KNa3Ag2As2 (Pm) by DFT (r2SCAN) → electron density of states mass 0.31 m_e, effective density of conduction states at 300 K 4.4e+18 per cm³, distance to the next conduction band 0.42 eV, hole mass 0.90 m_e, hole density of states mass 1.5 m_e, effective density of valence states at 300 K 4.6e+19 per cm³
UTi3S8 (C2/m) by r²SCAN+rVV10 → nearest neighbours (Ti–S) 2.43 Å, nearest neighbours (U–S) 2.60 Å